| Compound | Space group | Case | Functional | Result |
|---|---|---|---|---|
| NbMo₃ | Cmmm, no. 65 | - | PW91 | density of states within about 0.2 eV of the Fermi level 0.518 states/eV per atom; mean Fermi velocity 6.751 10⁵ m/s |
| Al3InAs4 | P-43m | on the lattice of InGa3As4 | PET-MAD-S 1.6 (machine-learned potential) | lowest optical phonon at the zone centre (negative if imaginary) 73.56 cm⁻¹ |